First-principles data

Al2 N1 P1 (P3m1, trigonal) was studied in PET-OMat-S (machine-learned potential) (remark: without LO-TO splitting), where its ω_max(Γ) equals 625 cm⁻¹.
ZnHgAsBr (P3m1) was studied in SevenNet-l3i5 (machine-learned potential), where its lowest zone-center optical phonon frequency (negative if imaginary) equals 29.76 cm⁻¹.